Calculated properties

compound & symmetry & method & result \\
\hline
(1$\bar{1}$2)-oriented triclinic CeHf$_{3}$O$_{8}$ surface & P$\bar{1}$ & r2SCAN & γ$_{surf}$ 1.15 J/m2 \\
monoclinic Cu$_{3}$LiS$_{7}$Si$_{2}$Zn & Cc & r2SCAN & modulus of elasticity in shear 33 GPa; elastic modulus 86 GPa \\
Hf5Ta2TlPbB10 & P3m1 & r2SCAN & E$_{f}$ -0.79 eV per atom \\
rhombohedral FeMnO$_{24}$P$_{6}$Sb$_{2}$V & R3 & r2SCANh & energy gap at the r²SCANh level 1.98 eV; minimum direct gap minus fundamental gap from r2SCANh 0.58 eV \\
tetragonal Bi$_{2}$MgO$_{4}$ & P4$_{2}$/mbc & DD-RSH-CAM with spin-orbit coupling & theoretical DD-RSH-CAM minimum direct gap minus fundamental gap 0.00 eV \\
tetragonal Cd$_{6}$Cs$_{2}$S$_{7}$ & P4$_{2}$nm & r2SCAN+rVV10 & net spin moment 0.00 μB per atom \\
orthorhombic C$_{38}$Mo$_{41}$ & Imm2 & PBEsol & net spin moment 0.00 μB per atom \\
orthorhombic CdGa$_{3}$GeY$_{2}$ & Cmcm & r2SCAN & E$_{f}$ -0.60 eV per atom \\
Ga2SeS & P63mc & HSE06+D3 & V/N 22.3 Å³/atom \\
triclinic La$_{7}$NiO$_{32}$Ta$_{7}$Th & P1 & r2SCANh & mass density 7.90 g/cm³ \\
monoclinic CoNi$_{3}$Pt$_{2}$ & C2/m & r2SCAN & E$_{f}$ -0.01 eV per atom \\
Rb2CaMgH6 & P4/mmm & r2SCAN & net spin moment 0.00 μB per atom \\